Computed values

At the r²SCAN level, O_i at the Al3Sc(111)/Ti(0001) CSL interface (1 solute per 0.87 nm², 1:4 surface unit cell match, twist angle 0°, Ti strain -1.6% and -1.6%) (remark: not checked against measurements; an idealized interface, with no sites tried inside the Ti; the conductor would break within itself first) shows an energy to move a solute from an interstitial site in bulk Al3Sc to the Al3Sc fracture surface (negative if bound) of -1.66 eV.